DFT results

The reaction F(g) → F(surface) on F adsorbed on clean AlN(10-10), coverage 8.6 nm⁻² (simulation cell with a 0.93 nm² cross-section parallel to the surface) was studied in RPBE//r²SCAN+rVV10 (remark: not checked against measurements; a rebuilt layer, which a real surface needn't reach), where its ΔE_r averaged over coverage from 0 to this value equals -4.90 eV. the gas-phase oxidative addition of HCl to Ru(CH2CHCHCH2)(CO)2 to form RuH(CH2CHCHCH2)Cl(CO)2 was studied in transition-state theory with Eckart tunneling on CCSD(T)//ωB97X-D3(BJ) (remark: the same calculation in ωB97M-V missed its lab check on rates; part of the path wasn't followed, so the barrier may be higher; overstated, as the saddle lies below the reactants; may be far slower at low pressure; its basis overbinds saddles with such heavy atoms, so the barrier is probably too low), where its log₁₀[k_∞(100 °C)/(cm³ molec⁻¹ s⁻¹)] equals -10.6, its log₁₀[k_∞(200 °C)/(cm³ molec⁻¹ s⁻¹)] equals -11.2, its log₁₀[k_∞(300 °C)/(cm³ molec⁻¹ s⁻¹)] equals -11.6 and its log₁₀[k_∞(400 °C)/(cm³ molec⁻¹ s⁻¹)] equals -11.8. Within transition-state theory on r²SCAN+rVV10, the reaction C3H9Si* + H2O → C3H10OSi + H* at a full inhibitor layer of (dimethylamino)trimethylsilane (bound by SiMe3(NMe2) + H* → SiC3H9* + C2H7N; 2.5 per nm²) on amorphous HfO2 with 6.7 OH per nm² (1.19 nm² cell, gas at 10 Pa) (remark: this method missed its lab check on layers' densities and losses; a higher saddle may lie on the way; one patch of a glass that a learned potential made; with estimated vibrations) is found to have a base-10 logarithm of the per-site net rate in s⁻¹ at 150 °C, assuming no competing reactions of -8.9, a base-10 logarithm of the per-site net rate in s⁻¹ at 250 °C, assuming no competing reactions of -7.1, a base-10 logarithm of the per-site net rate in s⁻¹ at 350 °C, assuming no competing reactions of -5.9 and a base-10 logarithm of the per-site net rate in s⁻¹ at 450 °C, assuming no competing reactions of -5.0. The reaction [C2H3O2]* + MoF6 → F* + [C2H3O2]MoF5* at a full inhibitor layer of acetic acid (bound by AcOH + OH* → C2H3O2* + H2O; 5.4 per nm²), less one molecule per cell, on amorphous Al2O3 surface bearing 7.2 OH groups per nm² (cell footprint 1.11 nm²) was studied in optB88-vdW//r²SCAN+rVV10 (remark: not checked against measurements; from a constrained structure, not a true saddle; one patch of a glass that a learned potential made; the reference layer relaxed to a lower form; the slab has a lower form), where its saddle-point energy relative to the isolated reactants equals 0.20 eV and its ΔE‡ (from the adsorbed state) equals 0.84 eV. Within r²SCAN + transition-state theory, vacant O site in amorphous In–Ga–Zn oxide (In:Ga:Zn = 1:2:1) (N = 171 atoms, sample 8) (remark: a learned potential made the glass; not checked against measurements; corrected for the glass's own relaxation) is found to have an Arrhenius E_a of defect diffusivity D, charge +2, 100–400 °C of 1.34 eV and a log10 of the diffusion prefactor in cm²/s (charge +2, 100 to 400 °C) of -1.5. the reaction 3/4 WSi2(s) + WO2Cl2(g) → SiO2(s) + 7/4 W(s) + 1/2 SiCl4(g) was studied in RPBE//rev-vdW-DF2 (remark: this method missed its lab check, putting depositions too far uphill), where its reaction energy (electronic) equals -2.79 eV, its Gibbs free energy of reaction at 200 °C and 1 bar partial pressure of each gas equals -2.08 eV, its Gibbs free energy of reaction at 300 °C and 1 bar partial pressure of each gas equals -1.95 eV and its Gibbs free energy of reaction at 400 °C and 1 bar partial pressure of each gas equals -1.81 eV. GaN, layered hexagonal, buckling suppressed by constraint, cation-site dopants Ca (16.7%) and Ta (8.33%) (fully relaxed, single Ga36Ca8Ta4N48 SQS) was studied in r²SCAN+rVV10, where its effective coordination number of N equals 3.7 and its average bond length of N equals 2.009 angstrom. An O atom (bonded to 4 In at 2.05 to 2.23 Å) in amorphous In2O3 (a-In2O3) (quenched sample no. 4, free of defects) was studied in r²SCAN with semicore states (remark: such values missed their lab check; a learned potential made the glass; the sign means little, as η is near 1), where its C_Q (e²qQ/h) of ¹⁷O equals 1.88 MHz.